Y- and Nb-codoped o-ZrO2 (Pca2₁), Y at 6.25% and Nb at 6.25% of the cation sublattice, zero stress, one Zr28Y2Nb2O64 SQS supercell, best unconstrained minimum-energy path found for switching 32 f.u. by PBEsol (remark: not checked against measurements; its saddle is one of uniform reversal) => switching barrier 28.3 meV per formula unit
Ca-substituted polar orthorhombic HfO2 with Ca on 6.25% of cation sites and 3.12% of the O sites vacant to compensate it, zero stress, one Hf30Ca2O62 SQS supercell, best unconstrained minimum-energy path found for switching 32 f.u. by PBEsol (remark: not checked against measurements) => switching barrier 28.0 meV per formula unit
polar o-HfO2 with 6.25% of the cations replaced by Ti, (111) thin film, -3% epitaxial strain, one Hf30Ti2O64 SQS supercell, lowest unconstrained path found for ferroelectric switching of 32 f.u. by LDA (remark: not checked against measurements; the path passes a structure below both polar states) => switching barrier 16.5 meV per formula unit
wurtzite-type AlN with scandium substituted on 16.7% of the cation sites, (0001)-oriented film at -2% epitaxial strain, biaxial, one Al40Sc8N48 special quasirandom structure, uniform switching through the hexagonal layered (h-BN-type) phase by PBEsol (remark: not checked against measurements) => switching barrier 448.2 meV per formula unit, energy of the reversed state relative to the start, with the dopants left in place 1.1 meV per formula unit
wurtzite GaN with Zn on 12.5% of the cation sites and compensating vacancies on 4.17% of the N sites, stress-free, one quasi-random Ga42Zn6N46 cell, uniform polarization reversal through the layered hexagonal structure by r2SCAN+rVV10 (remark: not checked against measurements) => switching barrier 410.1 meV per formula unit, energy of the reversed state relative to the start, with the dopants left in place 18.3 meV per formula unit
wurtzite-type Al0.75Sc0.25N with lutetium substituted on 12.5% of the cation sites, stress-free, single Al30Sc12Lu6N48 special quasirandom structure, collective polarization reversal through the hexagonal-BN-like intermediate by LDA (remark: not checked against measurements) => switching barrier 59.6 meV per formula unit, energy of the reversed state relative to the start, with the dopants left in place 7.4 meV per formula unit, spontaneous polarization (half the charge switched along c) 102.1 μC/cm²
polar o-phase of HfO2 (Pca2₁), (101) film at 0% in-plane biaxial strain, single-domain switching, polar and nonpolar (spacer) layers trading places by HSE06 on r2SCAN+rVV10 geometries (remark: not checked against measurements; may be too low, as this method's own top may lie elsewhere) => switching barrier 38.6 meV per formula unit
La-substituted polar orthorhombic Hf0.5Zr0.5O2 with La on 6.25% of cation sites and 1.56% of the O sites vacant to compensate it, film orientation (001), biaxial strain -2%, one Hf15Zr15La2O63 SQS, switching path: uniform, via Pbcm, oxygen through the cation planes by PBEsol (remark: not checked against measurements) => switching barrier 129.9 meV per formula unit, energy of the reversed state relative to the start, with the dopants left in place 4.0 meV per formula unit, spontaneous polarization (half the charge switched along c) 64.8 μC/cm²
polar o-phase of Hf0.5Zr0.5O2 (Pca2₁), uniform switching with polar-spacer interchange, (001) film, ε_biax = -2%, one quasirandom Hf16Zr16O64 cell by r²SCAN (remark: not checked against measurements) => switching barrier 65.6 meV per formula unit, spontaneous polarization (half the charge switched along c) 58.9 μC/cm²
wurtzite AlN with La on 16.7% of the cation sites, (0001) film at +2% biaxial strain, one quasi-random Al40La8N48 cell, uniform polarization reversal through the layered hexagonal structure by LDA (remark: not checked against measurements) => switching barrier 327.1 meV per formula unit, energy of the reversed state relative to the start, with the dopants left in place 10.0 meV per formula unit, spontaneous polarization (half the charge switched along c) 113.8 μC/cm²
polar orthorhombic (Pca21) ZrO2, (111) film at -2% biaxial strain, lowest unconstrained path found for polarization reversal in 32 formula units by LDA (remark: not checked against measurements) => switching barrier 24.8 meV per formula unit
wurtzite-type GaN with lutetium substituted on 8.33% of the cation sites, (0001) thin film, -3% epitaxial strain, one Ga44Lu4N48 SQS supercell, lowest unconstrained path found for ferroelectric switching of 48 f.u. by HSE06 on r2SCAN+rVV10 geometries (remark: not checked against measurements) => switching barrier 105.7 meV per formula unit
Gd- and Ta-codoped o-HfO2 (Pca2₁), Gd at 6.25% and Ta at 6.25% of the cation sublattice, 0 GPa, one Hf28Gd2Ta2O64 quasirandom supercell, spatially uniform +P to −P switching, tetragonal pathway by r²SCAN (remark: not checked against measurements) => switching barrier 65.0 meV per formula unit, energy of the reversed state relative to the start, with the dopants left in place -4.1 meV per formula unit, spontaneous polarization (half the charge switched along c) 51.3 μC/cm²
wurtzite-type Al0.67Sc0.33N with yttrium substituted on 8.33% of the cation sites, (0001)-oriented film at +2% epitaxial strain, biaxial, one Al28Sc16Y4N48 special quasirandom structure, uniform switching through the hexagonal layered (h-BN-type) phase by HSE06 on r2SCAN+rVV10 geometries (remark: not checked against measurements) => switching barrier 115.9 meV per formula unit
polar orthorhombic (Pca21) ZrO2 with Y on 12.5% of the cation sites and compensating vacancies on 3.12% of the O sites, with the dopants clustered on neighbouring sites, stress-free, Zr28Y4O62 cell, lowest unconstrained path found for polarization reversal in 32 formula units by r²SCAN (remark: not checked against measurements; the polar phase is strongly distorted) => switching barrier 48.4 meV per formula unit
wurtzite-type Al0.67Sc0.33N with gadolinium substituted on 16.7% of the cation sites, zero stress, one Al24Sc16Gd8N48 SQS supercell, best unconstrained minimum-energy path found for switching 48 f.u. by r2SCAN+rVV10 (remark: not checked against measurements) => switching barrier 44.5 meV per formula unit
Ni-substituted polar orthorhombic HfO2 with Ni on 3.12% of cation sites and 1.56% of the O sites vacant to compensate it, zero stress, single Hf31NiO63 SQS, homogeneous polarization switching via Pbcm, O ions crossing the cation planes by HSE06 on r2SCAN+rVV10 geometries (remark: not checked against measurements) => switching barrier 193.3 meV per formula unit
wurtzite-type GaN with yttrium substituted on 8.33% of the cation sites, (0001)-oriented film at +1% epitaxial strain, biaxial, one Ga44Y4N48 special quasirandom structure, uniform switching through the hexagonal layered (h-BN-type) phase by r²SCAN (remark: not checked against measurements) => switching barrier 457.5 meV per formula unit, energy of the reversed state relative to the start, with the dopants left in place 0.3 meV per formula unit
Y-substituted polar orthorhombic Hf0.5Zr0.5O2 with Y on 12.5% of cation sites and 3.12% of the O sites vacant to compensate it, zero stress, single Hf14Zr14Y4O62 SQS, homogeneous polarization switching via Pbcm, O ions crossing the cation planes by PBEsol (remark: not checked against measurements) => switching barrier 164.2 meV per formula unit, energy of the reversed state relative to the start, with the dopants left in place 19.9 meV per formula unit, spontaneous polarization (half the charge switched along c) 70.6 μC/cm²
wurtzite AlN with In on 33.3% of the cation sites, (0001) film at +2% biaxial strain, one quasi-random Al32In16N48 cell, lowest unconstrained path found for polarization reversal in 48 formula units by r²SCAN (remark: not checked against measurements) => switching barrier 83.3 meV per formula unit
polar o-HfO2 with 6.25% of the cations replaced by Ce, zero stress, one Hf30Ce2O64 SQS supercell, best unconstrained minimum-energy path found for switching 32 f.u. by r²SCAN (remark: not checked against measurements) => switching barrier 61.6 meV per formula unit
wurtzite AlN with Mg on 8.33% of the cation sites and Hf on 8.33% of the cation sites, stress-free, one quasi-random Al40Mg4Hf4N48 cell, lowest unconstrained path found for polarization reversal in 48 formula units by HSE06 on r2SCAN+rVV10 geometries (remark: not checked against measurements) => switching barrier 80.3 meV per formula unit
wurtzite-type AlN with gadolinium substituted on 8.33% of the cation sites, (0001) thin film, -2% epitaxial strain, one Al44Gd4N48 SQS supercell, lowest unconstrained path found for ferroelectric switching of 48 f.u. by HSE06 on r2SCAN+rVV10 geometries (remark: not checked against measurements) => switching barrier 68.1 meV per formula unit
wurtzite-type ZnO with magnesium substituted on 16.7% of the cation sites, (0001) thin film, +2% epitaxial strain, one Zn40Mg8O48 SQS supercell, lowest unconstrained path found for ferroelectric switching of 48 f.u. by r2SCAN+rVV10 (remark: not checked against measurements) => switching barrier 54.2 meV per formula unit
ZrO2 in the polar orthorhombic Pca2_1 structure with Nb replacing 12.5% of the cations and 3.12% of the cation sites left empty for charge compensation, zero stress, one Zr27Nb4O64 SQS supercell, best unconstrained minimum-energy path found for switching 32 f.u. by r2SCAN+rVV10 (remark: not checked against measurements) => switching barrier 30.0 meV per formula unit
polar orthorhombic (Pca21) ZrO2 with Sc on 6.25% of the cation sites and compensating vacancies on 1.56% of the O sites, (001) film at 0% biaxial strain, one quasi-random Zr30Sc2O63 cell, uniform polarization reversal with oxygen crossing the cation planes, through Pbcm by r2SCAN+rVV10 (remark: not checked against measurements) => switching barrier 134.9 meV per formula unit, energy of the reversed state relative to the start, with the dopants left in place 1.5 meV per formula unit, spontaneous polarization (half the charge switched along c) 66.4 μC/cm²
polar o-HfO2 with 25% of the cations replaced by Ti, zero stress, single Hf24Ti8O64 SQS, homogeneous polarization switching via Pbcm, O ions crossing the cation planes by PBEsol (remark: not checked against measurements) => switching barrier 118.5 meV per formula unit, energy of the reversed state relative to the start, with the dopants left in place -2.2 meV per formula unit, spontaneous polarization (half the charge switched along c) 70.4 μC/cm²
wurtzite Al0.75Sc0.25N co-doped with Mg on 4.17% of cation sites and O on 4.17% of anion sites, zero stress, one Al34Sc12Mg2N46O2 SQS supercell, best unconstrained minimum-energy path found for switching 48 f.u. by PBEsol (remark: not checked against measurements) => switching barrier 68.7 meV per formula unit
polar o-HfO2 with 6.25% of the cations replaced by Si, (001) thin film, -2% epitaxial strain, one Hf30Si2O64 SQS supercell, lowest unconstrained path found for ferroelectric switching of 32 f.u. by HSE06 on r2SCAN+rVV10 geometries (remark: not checked against measurements; the saddle is unconfirmed) => switching barrier 10.8 meV per formula unit
ZnO in the wurtzite structure, (0001) film, +3% biaxial strain, homogeneous polarization switching via the h-BN-like structure by HSE06 on r2SCAN+rVV10 geometries (remark: not checked against measurements) => switching barrier 149.5 meV per formula unit
polar orthorhombic (Pca21) ZrO2 with Ti on 18.8% of the cation sites, stress-free, one quasi-random Zr26Ti6O64 cell, uniform polarization reversal with oxygen crossing the cation planes, through Pbcm by LDA (remark: not checked against measurements) => switching barrier 85.3 meV per formula unit, energy of the reversed state relative to the start, with the dopants left in place -1.4 meV per formula unit, spontaneous polarization (half the charge switched along c) 67.4 μC/cm²
Sc-substituted polar orthorhombic Hf0.5Zr0.5O2 with Sc on 6.25% of cation sites and 1.56% of the O sites vacant to compensate it, (111) thin film, +2% epitaxial strain, one Hf15Zr15Sc2O63 SQS supercell, lowest unconstrained path found for ferroelectric switching of 32 f.u. by LDA (remark: not checked against measurements; the path passes a structure below both polar states) => switching barrier 20.8 meV per formula unit